B + Xe system (two neutral atoms in free space), most stable electronic state found, plus sign indicates excess positive charge on the Xe side; scalar-relativistic r²SCAN; net electric dipole at a pair distance of 1.6 Å 2.75 D; net electric dipole at a pair distance of 1.8 Å 5.10 D; net electric dipole at a pair distance of 2 Å 4.32 D; net electric dipole at a pair distance of 2.2 Å 3.51 D; net electric dipole at a pair distance of 2.4 Å 2.77 D; net electric dipole at a pair distance of 2.6 Å 2.13 D